DFT results

Q: What does r2SCAN+U give for K2NiO2 (I4/mmm, no. 139)?
A: The mean on-site force constant Φii of K is 43 N/m, the mean on-site force constant Φii of Ni is 331 N/m and the mean on-site force constant Φii of O is 183 N/m.

Q: What does r2SCAN+U give for Sr3Fe2(SeO3)6 (R-3c)?
A: The mean on-site force constant Φii of Sr is 101 N/m, the mean on-site force constant Φii of Fe is 235 N/m, the mean on-site force constant Φii of Se is 550 N/m and the mean on-site force constant Φii of O is 224 N/m.

Task: estimate the DFT-r2SCAN result for Ba2LaNbO6 (R-3, no. 148).
Answer: mean on-site force constant Φii of Ba 86 N/m, mean on-site force constant Φii of La 209 N/m, mean on-site force constant Φii of Nb 392 N/m and mean on-site force constant Φii of O 138 N/m

Task: estimate the DFT-r2SCAN result for O7SrV2Zn (P21/c, no. 14).
Answer: mean on-site force constant Φii of Sr 104 N/m, mean on-site force constant Φii of Zn 145 N/m, mean on-site force constant Φii of V 783 N/m and mean on-site force constant Φii of O 247 N/m

Task: estimate the DFT-r2SCAN result for ordered CaSe0.5S0.5 (R-3m, no. 166).
Answer: mean on-site force constant Φii of Ca 83 N/m, mean on-site force constant Φii of Se 91 N/m and mean on-site force constant Φii of S 85 N/m

Task: estimate the DFT-r2SCAN result for PbFCl-type FNdSe.
Answer: mean on-site force constant Φii of Nd 141 N/m, mean on-site force constant Φii of Se 111 N/m and mean on-site force constant Φii of F 73 N/m

Q: What does r2SCAN+rVV10 give for ORb6Te2 (P-3m1, no. 164)?
A: The mean on-site force constant Φii of Rb is 31 N/m, the mean on-site force constant Φii of O is 61 N/m and the mean on-site force constant Φii of Te is 36 N/m.

Q: What does DFT-r2SCAN give for GaSc (Cmcm, no. 63)?
A: The mean on-site force constant Φii of Sc is 89 N/m and the mean on-site force constant Φii of Ga is 109 N/m.